According to PBEsol on r²SCAN geometries, Ti dissolved interstitially in a-SiCN:H with 39% H (charge +1, Fermi level at the gap centre, ⟨lowest-energy site⟩ averaged over the simulation cells) (remark: not checked against measurements; the glass is a bond-switching model) has a dissolution energy relative to bulk Ti of 0.77 eV and an E_sol (ref. free Ti atom) of -5.05 eV.

At the RPBE on rescaled r²SCAN geometries level, decohesion at a (111) layer of zirconium atoms substituting for iridium in Ir in Fm-3m, no. 225 (1 Zr per 4 primitive in-plane unit cells (planar density 3.91 × 10¹⁴ cm⁻²), electrically neutral cell, fracture plane between layers initially 2.22 Å apart) (remark: not checked against measurements) shows a relaxed W_sep (total for the two surfaces) of 4.02 J m⁻².

According to r²SCAN-D4//ωB97X-D3(BJ), the gas-phase dissociative ionization e⁻ + AsMe2(OtBu) → AsMe(OtBu) + CH3⁺ + 2 e⁻ (remark: not checked against measurements) has a minimum energy thermochemically required for the reaction at 0 K of 12.60 eV.

At the LDA level, a (001)-oriented CaTiO3/CaHfO3 perovskite superlattice (1:1 cation-layer sequence, relaxed to zero stress, P21, a_pc ≤ b_pc) (remark: not checked against measurements) shows a unit cell parameter a of 3.850 angstrom, a lattice constant b of 3.863 angstrom, a lattice parameter c of 3.856 angstrom, a cell volume divided by the number of formula units of 57.31 Å3, a mean metal–anion–metal bridging angle between octahedra of 148.5 ° and a maximum deviation of the cell angles from 90° of 1.8 °.

According to B2GP-PLYP-D3(BJ)//ωB97X-D3(BJ), the gas-phase dissociative ionization e⁻ + BCl2(hmds) → BCl(hmds) + Cl⁺ + 2 e⁻ (hmds: bis(trimethylsilyl)amido) (remark: not checked against measurements) has a minimum energy thermochemically required for the reaction at 0 K of 17.77 eV.

At the BEEF-vdW on rev-vdW-DF2 geometries level, an ordered monolayer of the thiol C4H10S (R-SH → RS* + H*, R = butyl, H* on a surface anion) on bare MgO(100) (3.79 molecules per nm², 1 per cell) (remark: not checked against measurements; protons moved, so the layer isn't quite the equation's product) shows a monolayer formation energy per molecule from the uncoated substrate and the vapor (negative values favorable) of -0.56 eV.

According to r²SCAN+rVV10 on rev-vdW-DF2 geometries, an ordered monolayer of C6H6O (R-OH → RO* + H*, R = phenyl, H* on a surface anion) on bare GaN(10-10) (remark: not checked against measurements; a small difference, which magnifies errors) has a ΔE_rxn per additional molecule for a coverage change from 2.43 to 3.04 nm⁻² (exothermic if negative) of -3.6 eV and a ΔE_rxn per additional molecule for a coverage change from 3.04 to 4.06 nm⁻² (exothermic if negative) of -2.2 eV.

According to r²SCAN+rVV10//rev-vdW-DF2, an adlayer of CH3O on Al-terminated Ni2Al3(10-11) (1.21 nm² cell) (remark: not checked against measurements; the surface itself rearranges; at best metastable in rev-vdW-DF2; may be far too high, as forms that rebuild the surface were set aside) has a mean formation energy per adsorbate at 13.2 per nm², referenced to CH4(g), H2O(g) and H2(g) of 0.49 eV.